Simulation summary

compound & symmetry & system & method & remark & result & experimental value \\
\hline
zinc-blende GaN & F-43m & - & G0W0 with spin-orbit coupling & - & theoretical band gap 3.37 eV & band gap = 3.3 eV (zincblende, 0 K, direct) \\
Sc3Ni2Al4 & P-6 & - & linear response in r2SCAN & - & electron-phonon coupling λ 0.30 & - \\
ilmenite-type CaSnO3 & - & - & a model fitted to full electron-phonon transport (PBEsol, on bands fitted to HSE06's) & - & best power factor with holes, as a mean over directions, by a model fitted to full matrix elements 10 μW/(cm K²) & - \\
BiScO3 & R3c & - & r2SCAN+rVV10 & - & net magnetic moment 0.00 μB/atom & - \\
orthorhombic Ag2Se & - & (021) face & r2SCAN+rVV10 & - & surface energy 0.59 J/m2 & - \\
Cr3S4-type FeTi2S4 & C2/m & - & r²SCAN & - & width of the hyperbolic range of photon energy 0.00 eV; chroma C* 7; lightness L* 61.2; redness a* 7; yellowness b* 0.0; least plasma energy over polarisations 1.59 eV & - \\
HfZrN & P3m1 & - & r²SCAN & - & formation energy -1.35 eV/atom & - \\
Mg5OS4 & I-4m2 & - & r²SCAN & - & net magnetic moment 0.00 μB/atom & - \\
Y4Zn2O & C2/m & - & r²SCAN & - & ratio of the second-greatest to the greatest of the three principal plasma energies 0.52; share of sunlight that a flat surface absorbs 47 %; transmittance of daylight through a film 200 nm thick 0.00 %; plasmonic quality −ε1/ε2 at 555 nm 0.11; reflectance at 555 nm 48 %; contrast of the reflectance between polarisations at 555 nm 7 points & - \\
Mg4Hg3Ga & P4/mmm & - & r2SCAN+rVV10 & - & shear modulus 16 GPa; Young's modulus 43 GPa & - \\
Ba3Ga2N4 & Pnna & - & HSE & - & theoretical least direct gap 2.77 eV; theoretical band gap with spin-orbit coupling 2.65 eV; density 6.19 g/cm³; energy above competing phases -21 meV/atom & density = 6.148 g/cm³ (orthorhombic, calculated from X-ray cell) \\
PbBPO5 & P3_121 & (11-20) face & r²SCAN & - & surface energy 0.47 J/m2 & - \\
SrCdTl & C2/m & - & r²SCAN & - & plasma energy in r2SCAN 3.39 eV; resistivity at 300 K of a square wire 8 nm wide in r2SCAN 59.8 μΩ cm; phonon-limited resistivity at 77 K by Ziman's formula in r2SCAN 9.59 μΩ cm; Drude lifetime of the electrons at 300 K 10.11 fs; rise of the phonon-limited resistivity with temperature at 300 K in r2SCAN 0.339 % per K; ratio of the highest to the lowest resistivity by direction in r2SCAN 1.50 & - \\
In2SiO5 & C2/c & - & PBE0 & - & theoretical least direct gap 4.27 eV; density 5.63 g/cm³; energy above competing phases 17 meV/atom & - \\
NaNbO2 & P6_3/mmc & - & MPB, on r2SCAN with the gap of HSE06 & - & shortest wavelength at which a waveguide's dispersion is anomalous 789 nm & - \\
YAl3Ge3 & R-3 & - & r²SCAN & - & root-mean-square Fermi velocity 4.28 10⁵ m/s; plasma frequency along a 1.72 eV; plasma frequency along b 1.72 eV; plasma frequency along c 1.40 eV & - \\
2H delafossite AgCoO2 & - & - & r2SCAN+rVV10 & - & bulk modulus 195 GPa & - \\
Fe3Al2Si4 & Cmcm & (114) face, spin-paired calculation & r²SCAN & - & surface energy 2.01 J/m2 & - \\
KSn4Se8 & R-3m & - & r2SCAN+rVV10 & - & bulk modulus 20 GPa & - \\
Pt2In3 & P-3m1 & - & r²SCAN & - & phonon-limited resistivity at 300 K along the best direction in r2SCAN 7.73 μΩ cm & - \\
Zr12Tl3Sn & Pmmm & - & r²SCAN & the magnetic order is undecided & largest atomic moment 0.16 μB; magnetisation 0.05 T; size of the spin polarisation at Fermi level 27 %; lead of parallel spins over the best other order 1 meV per magnetic atom & - \\
ScIn3S6 & R3 & - & r2SCAN's bands fitted to HSE06's (with spin-orbit coupling) & - & band gap of the bands used, in HSE06 with spin-orbit coupling 2.35 eV & - \\
In2Si2O7 & C2/m & - & PBE0 & - & electronic permittivity 3.10; lowest optical vibration at Γ 110 cm⁻¹; highest vibration at Γ, with the longitudinal shift 1220 cm⁻¹ & - \\
PdB2O4 & I-42d & (211) face & r²SCAN & may be polar & surface energy 1.30 J/m2 & - \\